Calculated properties

## La9InN6 (Cmmm), (010) surface
DFT-PBE results
surface formation energy: 0.68 J/m^2

## orthorhombic Na3PO2S2 (sodium dithiophosphate) (Fmm2, No. 42)
DFT-r2SCAN results
density: 2.23 g/cm^3
cohesive energy: 3.97 eV atom⁻¹

## orthorhombic LuRhIn (Pnma, No. 62)
DFT-r2SCAN results
calculated band-gap energy: 0.00 eV

## Tl displaced from its lattice site in Si at +1.5% strain
VASP (LDA) results
displacement energy Ed: 12.6 eV
Frenkel defect energy: 6.19 eV
barrier height for the return path: 0.660 eV
ΔV_rel of the defect pair: -6.32 Å^3

## orthorhombic Hf2Ti5Al13 (Pmm2, No. 25)
DFT-r2SCAN results
formation energy from the elements: -0.46 eV atom⁻¹

## Ba3Al5 (P63/mmc)
DFT-PBE results
formation energy from the elements: -0.25 eV atom⁻¹

## orthorhombic NiGe2 (nickel digermanide) (Cmce, No. 64)
DFT-r2SCAN results
formation energy from the elements: -0.09 eV atom⁻¹

## (100) tetragonal MnFeCo4Ge2 surface (P4/mmm, No. 123)
RPBE results
energy of hydrogen adsorption with the revised Perdew–Burke–Ernzerhof (RPBE) functional: -0.68 eV
energy of nitrogen adsorption with the revised Perdew–Burke–Ernzerhof (RPBE) functional: -0.67 eV
ΔE_H* − ΔE_N* (RPBE): -0.02 eV

## triclinic Li3AlSe3 (P1, No. 1)
r2SCAN+rVV10 results
formation energy from the elements: -1.29 eV atom⁻¹

## alpha-CsCl (Pm-3m)
DD-RSH-CAM with spin-orbit coupling results
calculated excess of the smallest direct bandgap over the fundamental bandgap at the DD-RSH-CAM level: 0.00 eV

## beryllium-doped GaAs with a dopant concentration of 10^19.08 cm⁻³, annealed at 475 °C after growth at 475 °C, an anion share of 0.7 and a hydrogen partial pressure of 10^−1 bar
VASP (PBEsol with hybrid band edges) results
log10 hole carrier concentration (cm-3): 19.08
acceptor ionisation energy: 0.0202 eV
log₁₀ of the concentration of compensating charges in cm⁻³: 15.48
μ − μ_sat: -0.128 eV

## Si: the Si(001) surface with 1 As, 1 P, 1 Si and 2 H added, structure e21d1c
Our DFT code (PBEsol) results
E − E_start: -2.88 eV